Relaxed structures from a DFT study of the reaction InCH3(g) → InCH3* (adsorption of a growth species) on clean InN(0001)-2×2 with In adatoms

They can include metastable forms and reference structures, such as a clean host or a free molecule. Learned potentials proposed many of the starting structures, and made any amorphous part.

A slab (B3CF9H12In52N48), relaxed in r2SCAN+rVV10 with the first 45 atoms held:
125
Lattice="12.2549 0 0 -6.1275 10.6131 0 0 0 30" pbc="T T F"
F 3.507 1.156 6
F 9.5 2.459 6
F -0.753 3.46 6
F -2.62 4.693 6
F 3.373 5.997 6
F 5.375 6.998 6
F 3.507 8.231 6
F -2.754 9.535 6
F -0.753 10.536 6
B 4.085 0 6.457
B -2.042 3.538 6.457
B 4.085 7.075 6.457
H 10.213 0 6.987
H 1.021 1.769 6.987
H 7.149 1.769 6.987
H 4.085 3.538 6.987
H 1.021 5.307 6.987
H 7.149 5.307 6.987
H -2.043 7.075 6.987
H -5.106 8.844 6.987
H 1.021 8.844 6.987
N 4.085 0 7.997
N 10.213 0 7.997
N 1.021 1.769 7.997
N 7.149 1.769 7.997
N -2.042 3.538 7.997
N 4.085 3.538 7.997
N 1.021 5.307 7.997
N 7.149 5.307 7.997
N -2.043 7.075 7.997
N 4.085 7.075 7.997
N -5.106 8.844 7.997
N 1.021 8.844 7.997
In 2.042 0 8.685
In 8.17 0 8.685
In -1.021 1.769 8.685
In 5.106 1.769 8.685
In 2.042 3.538 8.685
In 8.17 3.538 8.685
In -1.021 5.307 8.685
In 5.106 5.307 8.685
In -4.085 7.075 8.685
In 2.042 7.075 8.685
In -1.021 8.844 8.685
In 5.106 8.844 8.685
N -1.003 1.757 10.846
N 5.104 1.782 10.841
N 2.039 3.533 10.843
N 8.159 3.541 10.842
N -1.017 5.323 10.841
N 5.107 5.3 10.839
N -4.084 7.08 10.828
N 5.114 8.847 10.843
N 2.04 10.6 10.835
N 2.033 0.006 10.851
N 2.029 7.078 10.851
N -1.01 8.838 10.854
In 4.087 0.004 11.525
In 7.145 1.764 11.531
In -2.036 3.538 11.504
In 7.143 5.316 11.544
In 4.084 7.074 11.529
In 4.089 10.61 11.539
In 1.026 1.766 11.59
In 4.086 3.544 11.558
In 1.017 5.307 11.552
In -2.047 7.078 11.557
In -5.104 8.846 11.556
In 1.022 8.839 11.589
N 4.096 0.011 13.693
N 7.144 1.759 13.676
N -2.032 3.538 13.658
N 4.089 3.552 13.716
N 1.007 5.301 13.711
N 7.14 5.325 13.691
N -2.06 7.077 13.714
N 4.084 7.071 13.69
N -5.101 8.842 13.708
N 4.087 10.608 13.69
N 1.029 1.763 13.777
N 1.026 8.836 13.775
In 8.171 3.543 14.331
In 8.191 0.029 14.398
In 5.115 1.78 14.405
In 11.197 1.77 14.392
In 2.058 3.566 14.415
In -1.04 5.301 14.404
In 5.114 5.322 14.432
In 2.065 7.034 14.418
In 8.155 7.074 14.439
In -1.054 8.848 14.402
In 5.106 8.84 14.408
In -4.054 10.577 14.419
N 8.17 3.536 16.441
N 5.134 1.793 16.543
N -1.062 5.292 16.541
N 5.104 8.842 16.515
N 8.201 0.016 16.583
N 11.201 1.751 16.582
N 2.044 3.566 16.612
N 5.11 5.333 16.59
N 2.03 7.005 16.617
N 8.145 7.082 16.593
N -1.049 8.855 16.599
N -4.018 10.587 16.617
In 1.018 1.747 16.969
In 1.035 8.834 16.963
In 7.21 1.803 17.305
In 10.148 3.501 17.311
In 4.094 3.584 17.331
In 7.157 5.287 17.344
In -2.089 7.092 17.331
In 4.08 7.07 17.402
In -5.102 8.843 17.399
In 4.138 0.022 17.462
In 0.968 5.274 17.457
In 4.093 10.596 17.466
In 5.193 1.955 19.4
In -1.216 5.323 19.399
In 5.151 8.777 19.395
In 7.934 3.936 19.701
C 8.187 3.543 21.83
H 8.685 2.583 21.958
H 7.21 3.516 22.312
H 8.791 4.331 22.279

A slab (B3CF9H12In52N48), relaxed in r2SCAN+rVV10 with the first 45 atoms held:
125
Lattice="12.2549 0 0 -6.1275 10.6131 0 0 0 30" pbc="T T F"
F 3.507 1.156 6
F 9.5 2.459 6
F -0.753 3.46 6
F -2.62 4.693 6
F 3.373 5.997 6
F 5.375 6.998 6
F 3.507 8.231 6
F -2.754 9.535 6
F -0.753 10.536 6
B 4.085 0 6.457
B -2.042 3.538 6.457
B 4.085 7.075 6.457
H 10.213 0 6.987
H 1.021 1.769 6.987
H 7.149 1.769 6.987
H 4.085 3.538 6.987
H 1.021 5.307 6.987
H 7.149 5.307 6.987
H -2.043 7.075 6.987
H -5.106 8.844 6.987
H 1.021 8.844 6.987
N 4.085 0 7.997
N 10.213 0 7.997
N 1.021 1.769 7.997
N 7.149 1.769 7.997
N -2.042 3.538 7.997
N 4.085 3.538 7.997
N 1.021 5.307 7.997
N 7.149 5.307 7.997
N -2.043 7.075 7.997
N 4.085 7.075 7.997
N -5.106 8.844 7.997
N 1.021 8.844 7.997
In 2.042 0 8.685
In 8.17 0 8.685
In -1.021 1.769 8.685
In 5.106 1.769 8.685
In 2.042 3.538 8.685
In 8.17 3.538 8.685
In -1.021 5.307 8.685
In 5.106 5.307 8.685
In -4.085 7.075 8.685
In 2.042 7.075 8.685
In -1.021 8.844 8.685
In 5.106 8.844 8.685
N -1.003 1.767 10.847
N 5.105 1.773 10.841
N 2.043 3.533 10.84
N 8.159 3.552 10.847
N -1.014 5.32 10.843
N 2.035 7.071 10.839
N 8.165 7.073 10.84
N -1.021 8.835 10.839
N 5.11 8.846 10.841
N 2.041 10.611 10.832
N 2.029 0.006 10.854
N 5.118 5.298 10.854
In 10.22 0.001 11.531
In 7.145 1.776 11.532
In -2.04 3.542 11.514
In 4.08 7.074 11.53
In 1.016 8.834 11.543
In -2.042 10.608 11.53
In 1.026 1.772 11.59
In 4.088 3.535 11.551
In 1.024 5.307 11.555
In 7.149 5.312 11.59
In -2.044 7.078 11.555
In 7.145 8.846 11.551
N 10.221 0 13.678
N 7.145 1.776 13.678
N -2.039 3.543 13.675
N 4.095 3.526 13.71
N 1.028 5.304 13.708
N -2.048 7.08 13.708
N 4.071 7.074 13.696
N 1.011 8.827 13.69
N 7.133 8.847 13.71
N -2.037 10.6 13.696
N 1.029 1.778 13.778
N 7.153 5.318 13.778
In 2.039 10.606 14.337
In 5.115 1.752 14.404
In 11.197 1.775 14.393
In 8.194 3.509 14.392
In 2.072 3.573 14.427
In -1.021 5.307 14.404
In 5.072 5.31 14.403
In -4.07 7.119 14.426
In 2.033 7.077 14.429
In -1.015 8.836 14.428
In 5.087 8.844 14.405
In -4.065 10.585 14.403
N 2.038 10.605 16.445
N 5.138 1.737 16.544
N -1.022 5.304 16.516
N 5.063 8.857 16.544
N 11.201 1.787 16.585
N 8.202 3.519 16.584
N 2.115 3.554 16.624
N 5.076 5.296 16.602
N -4.107 7.146 16.624
N 2.02 7.062 16.587
N -1.021 8.817 16.586
N -4.079 10.582 16.602
In 1.02 1.781 16.967
In 7.159 5.311 16.967
In 10.145 0.033 17.304
In 7.21 1.728 17.3
In 4.037 7.058 17.336
In 1.025 8.85 17.35
In -2.033 10.562 17.333
In 1.031 5.297 17.384
In -2.056 7.078 17.383
In 4.148 3.509 17.465
In -2.032 3.555 17.468
In 7.092 8.884 17.464
In 5.186 1.584 19.406
In -0.952 5.426 19.394
In 4.905 8.82 19.407
In 1.818 10.234 19.702
C 1.987 10.509 21.859
H 8.663 0.811 22.074
H 2.514 9.657 22.286
H 0.989 10.571 22.295

A slab (B3CF9H12In52N48), relaxed in r2SCAN+rVV10 with the first 45 atoms held:
125
Lattice="12.2549 0 0 -6.1275 10.6131 0 0 0 30" pbc="T T F"
F 3.507 1.156 6
F 9.5 2.459 6
F -0.753 3.46 6
F -2.62 4.693 6
F 3.373 5.997 6
F 5.375 6.998 6
F 3.507 8.231 6
F -2.754 9.535 6
F -0.753 10.536 6
B 4.085 0 6.457
B -2.042 3.538 6.457
B 4.085 7.075 6.457
H 10.213 0 6.987
H 1.021 1.769 6.987
H 7.149 1.769 6.987
H 4.085 3.538 6.987
H 1.021 5.307 6.987
H 7.149 5.307 6.987
H -2.043 7.075 6.987
H -5.106 8.844 6.987
H 1.021 8.844 6.987
N 4.085 0 7.997
N 10.213 0 7.997
N 1.021 1.769 7.997
N 7.149 1.769 7.997
N -2.042 3.538 7.997
N 4.085 3.538 7.997
N 1.021 5.307 7.997
N 7.149 5.307 7.997
N -2.043 7.075 7.997
N 4.085 7.075 7.997
N -5.106 8.844 7.997
N 1.021 8.844 7.997
In 2.042 0 8.685
In 8.17 0 8.685
In -1.021 1.769 8.685
In 5.106 1.769 8.685
In 2.042 3.538 8.685
In 8.17 3.538 8.685
In -1.021 5.307 8.685
In 5.106 5.307 8.685
In -4.085 7.075 8.685
In 2.042 7.075 8.685
In -1.021 8.844 8.685
In 5.106 8.844 8.685
N 2.033 0.002 10.84
N -1.014 1.762 10.837
N 5.11 1.778 10.842
N 2.042 3.536 10.83
N -1.017 5.313 10.841
N 5.118 5.3 10.848
N 2.032 7.084 10.848
N 8.168 7.067 10.837
N -1.009 8.837 10.847
N 5.109 8.856 10.841
N 2.04 10.609 10.842
N 8.158 3.543 10.853
In 4.083 -0.001 11.52
In -2.037 3.534 11.526
In 4.083 3.54 11.548
In 1.022 5.308 11.544
In -2.039 7.075 11.545
In 4.087 7.078 11.52
In -5.106 8.845 11.543
In 10.218 0.006 11.552
In 1.018 1.769 11.558
In 7.145 1.77 11.551
In 7.147 5.307 11.585
In 1.02 8.844 11.586
N 4.079 0 13.68
N 10.224 0.012 13.703
N 1.016 1.771 13.708
N 7.139 1.768 13.713
N -2.028 3.527 13.685
N 4.076 3.538 13.699
N 1.023 5.304 13.69
N -2.038 7.075 13.698
N 4.092 7.077 13.681
N -5.105 8.843 13.689
N 7.145 5.308 13.77
N 1.018 8.845 13.771
In 2.038 -0.001 14.399
In 8.197 0.023 14.395
In 5.086 1.766 14.396
In 2.034 3.538 14.412
In 8.202 3.515 14.385
In -1.018 5.301 14.404
In 5.064 5.306 14.416
In 2.066 7.042 14.398
In -4.064 7.107 14.404
In 5.109 8.846 14.402
In -1.063 8.851 14.416
In -1.013 1.773 14.453
N 5.07 1.768 16.539
N 2.032 3.55 16.548
N -1.021 5.309 16.513
N 5.105 8.842 16.513
N -4.09 10.596 16.535
N 8.187 0.026 16.584
N -1.022 1.771 16.61
N 8.191 3.51 16.576
N 5.062 5.298 16.613
N -4.047 7.087 16.588
N 2.083 7.058 16.582
N -1.065 8.854 16.614
In 7.146 5.308 16.966
In 1.019 8.835 16.967
In 7.145 1.77 17.293
In 1.034 5.302 17.331
In -5.093 8.847 17.315
In 4.027 0.004 17.368
In 10.22 0.013 17.413
In 1.017 1.763 17.354
In -2.033 3.529 17.417
In 4.026 3.533 17.369
In -2.032 7.062 17.479
In 4.096 7.088 17.48
In 5.318 1.775 19.399
In -0.925 5.227 19.388
In 5.21 8.945 19.385
In 2.474 1.748 19.754
C 2.173 1.726 21.915
H 1.187 2.133 22.13
H 2.226 0.694 22.262
H 2.936 2.319 22.416

A slab (B3CF9H12In52N48), relaxed in r2SCAN+rVV10 with the first 45 atoms held:
125
Lattice="12.2549 0 0 -6.1275 10.6131 0 0 0 30" pbc="T T F"
F 3.507 1.156 6
F 9.5 2.459 6
F -0.753 3.46 6
F -2.62 4.693 6
F 3.373 5.997 6
F 5.375 6.998 6
F 3.507 8.231 6
F -2.754 9.535 6
F -0.753 10.536 6
B 4.085 0 6.457
B -2.042 3.538 6.457
B 4.085 7.075 6.457
H 10.213 0 6.987
H 1.021 1.769 6.987
H 7.149 1.769 6.987
H 4.085 3.538 6.987
H 1.021 5.307 6.987
H 7.149 5.307 6.987
H -2.043 7.075 6.987
H -5.106 8.844 6.987
H 1.021 8.844 6.987
N 4.085 0 7.997
N 10.213 0 7.997
N 1.021 1.769 7.997
N 7.149 1.769 7.997
N -2.042 3.538 7.997
N 4.085 3.538 7.997
N 1.021 5.307 7.997
N 7.149 5.307 7.997
N -2.043 7.075 7.997
N 4.085 7.075 7.997
N -5.106 8.844 7.997
N 1.021 8.844 7.997
In 2.042 0 8.685
In 8.17 0 8.685
In -1.021 1.769 8.685
In 5.106 1.769 8.685
In 2.042 3.538 8.685
In 8.17 3.538 8.685
In -1.021 5.307 8.685
In 5.106 5.307 8.685
In -4.085 7.075 8.685
In 2.042 7.075 8.685
In -1.021 8.844 8.685
In 5.106 8.844 8.685
N 2.035 0.004 10.849
N -1.004 1.762 10.849
N 5.107 1.778 10.839
N 2.044 3.535 10.839
N 8.156 3.549 10.849
N -1.014 5.319 10.839
N 5.113 5.302 10.849
N 2.031 7.076 10.85
N 8.167 7.076 10.839
N -1.014 8.835 10.85
N 5.113 8.849 10.839
N 2.037 10.603 10.838
In 4.089 0.001 11.524
In 7.144 1.77 11.533
In -2.039 3.543 11.507
In 4.084 7.08 11.524
In 4.089 10.61 11.533
In 1.032 1.769 11.578
In 4.09 3.538 11.55
In 1.019 5.304 11.551
In 7.144 5.315 11.577
In -2.043 7.072 11.551
In -5.108 8.849 11.55
In 1.016 8.834 11.578
N 4.099 0.005 13.692
N 7.142 1.769 13.685
N -2.037 3.548 13.669
N 4.097 3.534 13.708
N 1.012 5.295 13.709
N -2.048 7.062 13.709
N 4.082 7.09 13.692
N 7.14 8.853 13.708
N 4.088 10.607 13.685
N 1.044 1.77 13.761
N 7.138 5.327 13.761
N 1.01 8.825 13.762
In 8.18 0.016 14.357
In 5.115 1.767 14.43
In 11.214 1.773 14.353
In 8.184 3.523 14.352
In 2.072 3.566 14.415
In -1.027 5.297 14.432
In 5.064 5.32 14.406
In 2.058 7.034 14.406
In -4.075 7.115 14.415
In -1.064 8.837 14.406
In 5.101 8.851 14.429
In -4.052 10.584 14.406
N 8.171 0 16.521
N 11.229 1.773 16.52
N 8.176 3.536 16.519
N 5.149 1.771 16.572
N 2.105 3.558 16.608
N -1.039 5.275 16.576
N 5.053 5.351 16.603
N 2.035 7.008 16.604
N -4.098 7.139 16.608
N -1.076 8.805 16.604
N 5.087 8.882 16.572
N -4.019 10.589 16.603
In 1.04 1.766 16.93
In 7.137 5.322 16.929
In 1.01 8.824 16.923
In 7.194 1.77 17.35
In 10.191 0.039 17.353
In 10.193 3.504 17.37
In 4.133 3.562 17.443
In 1.021 5.252 17.439
In -2.089 7.049 17.439
In 4.045 7.109 17.446
In -5.108 8.898 17.442
In -1.993 10.596 17.447
In 5.097 1.777 19.496
In -1.008 5.33 19.487
In 5.119 8.837 19.493
In 9.176 1.754 19.604
C 9.192 1.76 21.779
H 9.668 0.849 22.14
H 9.749 2.626 22.135
H 8.169 1.808 22.15

A slab (B3CF9H12In52N48), relaxed in r2SCAN+rVV10 with the first 45 atoms held:
125
Lattice="12.2549 0 0 -6.1275 10.6131 0 0 0 30" pbc="T T F"
F 3.507 1.156 6
F 9.5 2.459 6
F -0.753 3.46 6
F -2.62 4.693 6
F 3.373 5.997 6
F 5.375 6.998 6
F 3.507 8.231 6
F -2.754 9.535 6
F -0.753 10.536 6
B 4.085 0 6.457
B -2.042 3.538 6.457
B 4.085 7.075 6.457
H 10.213 0 6.987
H 1.021 1.769 6.987
H 7.149 1.769 6.987
H 4.085 3.538 6.987
H 1.021 5.307 6.987
H 7.149 5.307 6.987
H -2.043 7.075 6.987
H -5.106 8.844 6.987
H 1.021 8.844 6.987
N 4.085 0 7.997
N 10.213 0 7.997
N 1.021 1.769 7.997
N 7.149 1.769 7.997
N -2.042 3.538 7.997
N 4.085 3.538 7.997
N 1.021 5.307 7.997
N 7.149 5.307 7.997
N -2.043 7.075 7.997
N 4.085 7.075 7.997
N -5.106 8.844 7.997
N 1.021 8.844 7.997
In 2.042 0 8.685
In 8.17 0 8.685
In -1.021 1.769 8.685
In 5.106 1.769 8.685
In 2.042 3.538 8.685
In 8.17 3.538 8.685
In -1.021 5.307 8.685
In 5.106 5.307 8.685
In -4.085 7.075 8.685
In 2.042 7.075 8.685
In -1.021 8.844 8.685
In 5.106 8.844 8.685
N 2.031 0 10.849
N 8.167 0 10.838
N -1.015 1.759 10.849
N 5.113 1.774 10.839
N 2.036 3.527 10.838
N 8.163 3.541 10.849
N -1.021 5.315 10.839
N 5.123 5.3 10.848
N -4.084 7.073 10.838
N 2.028 7.087 10.848
N -1.014 8.84 10.849
N 5.113 8.857 10.839
In 4.084 0.004 11.525
In -2.039 3.538 11.524
In 4.088 3.535 11.533
In 1.016 5.308 11.533
In 4.088 7.081 11.508
In 1.015 1.758 11.578
In 7.146 1.773 11.551
In 7.159 5.306 11.578
In -2.038 7.076 11.551
In 7.146 8.842 11.551
In 1.016 8.853 11.578
In 4.084 10.61 11.552
N 4.082 0.014 13.692
N 7.14 1.777 13.708
N -2.029 3.542 13.692
N 4.088 3.531 13.685
N 1.014 5.306 13.684
N -2.031 7.072 13.708
N 4.091 7.085 13.669
N 7.14 8.832 13.709
N 4.079 10.599 13.709
N 1.009 1.748 13.762
N 7.172 5.307 13.761
N 1.01 8.865 13.76
In 8.179 0.04 14.416
In 5.1 1.775 14.43
In 11.19 1.762 14.408
In 8.203 3.507 14.409
In 2.051 3.553 14.356
In -1.013 5.304 14.43
In 5.087 5.311 14.353
In -4.056 7.103 14.416
In 2.056 7.061 14.352
In 5.101 8.835 14.432
In -1.064 8.857 14.408
In -4.069 10.571 14.408
N 2.042 3.537 16.52
N 5.102 5.311 16.52
N 2.048 7.074 16.519
N 8.156 0.064 16.609
N 11.179 1.73 16.604
N 5.086 1.806 16.571
N 8.236 3.513 16.604
N -0.978 5.308 16.571
N -4.022 7.095 16.609
N 5.088 8.813 16.574
N -1.076 8.888 16.603
N -4.092 10.546 16.604
In 1.009 1.749 16.922
In 7.168 5.304 16.933
In 1.008 8.86 16.932
In 4.063 3.576 17.348
In 1.065 5.307 17.348
In 4.045 0.034 17.448
In 7.145 1.822 17.446
In -1.992 3.52 17.448
In 4.066 7.043 17.366
In -1.994 7.098 17.446
In 7.149 8.79 17.442
In 4.038 10.585 17.441
In 5.114 1.765 19.501
In -1.028 5.312 19.503
In 5.12 8.865 19.486
In 3.05 5.287 19.597
C 3.069 5.332 21.768
H 4.1 5.307 22.12
H 2.587 6.246 22.115
H 2.531 4.467 22.154
